DFT results

Crystal	Theory	Reaction energy [eV]
the reaction of HF with (H3C)3Si-OCH3	CCSD(T) at the basis limit	-0.422
loss of CO from F2(H3SiO)Si–OCF	MP2 (PySCF, basis: jun-cc-pV(Q+d)Z)	-2.607
SiF2 leaving F2(H3SiO)Si-SiF3	OrbMol (a learned potential, on PBE0 structures)	1.020